DFT results

Within PBEsol, Ti4Sn2CP (P-6m2) (2 + 2 superlattice) is found to have a D(E) averaged from about 0.4 eV below to about 0.4 eV above E_F of 0.581 states/eV per atom. Sc₂Hf₄AsP (Amm2) (superlattice, 1/1 stacking) was studied in MS0, where its D(E) averaged from about 0.4 eV below to about 0.4 eV above E_F equals 0.766 states/eV per atom. VNi₃ (Pmmn) was studied in TM, where its D(E) averaged from about 0.4 eV below to about 0.4 eV above E_F equals 0.872 states/eV per atom. FeNi4Pt (Amm2) was studied in PBEsol (remark: doubtful), where its D(E) averaged from about 0.4 eV below to about 0.4 eV above E_F equals 1.023 states/eV per atom. Hf₂HgN (P6₃/mmc) was studied in PBEsol, where its D(E) averaged from about 0.4 eV below to about 0.4 eV above E_F equals 0.355 states/eV per atom. Within BEEF-vdW, Zr₃Cu₂In (P4/mmm) is found to have a D(E) averaged from about 0.4 eV below to about 0.4 eV above E_F of 0.889 states/eV per atom. AgNi (Cmmm) was studied in r2SCAN, where its D(E) averaged from about 0.4 eV below to about 0.4 eV above E_F equals 0.829 states/eV per atom, its near-E_F spin polarization equals -60.98 % and its maximum local spin moment equals 0.673 μ_B. Within HSE06, NbCuNi (Imma) (1 + 1 superlattice) is found to have a D(E) averaged from about 0.4 eV below to about 0.4 eV above E_F of 1.017 states/eV per atom. WO2 (Pnma) was studied in vdW-DF-C09, where its D(E) averaged from about 0.4 eV below to about 0.4 eV above E_F equals 0.274 states/eV per atom. Within r²SCAN+SOC, Cu₂AlFeS₄ (I4̄) is found to have a D(E) averaged from about 0.4 eV below to about 0.4 eV above E_F of 0.282 states/eV per atom, a maximum local spin moment of 3.595 μ_B and a highest atom-resolved orbital moment m_L in absolute value of 0.038 μ_B. Within optB88-vdW, TiRhCu2Ni2 (Imm2) (1 + 1 superlattice) (remark: doubtful: the average over energy may be far from the value at the Fermi level itself, and can even change the other way) is found to have a D(E) averaged from about 0.4 eV below to about 0.4 eV above E_F of 0.961 states/eV per atom. Within r2SCAN, ZrTaC₂ (R3̄m) (superlattice, 2/2 stacking) is found to have a D(E) averaged from about 0.4 eV below to about 0.4 eV above E_F of 0.244 states/eV per atom, a Voigt–Reuss–Hill shear modulus of 207.2 GPa, a Young's modulus (Voigt–Reuss–Hill average) of 499.2 GPa, a Poisson's ratio ν_H in the Hill approximation of 0.205, a v_L (polycrystal) of 7.383 km/s and a shear sound speed (polycrystalline) of 4.499 km/s.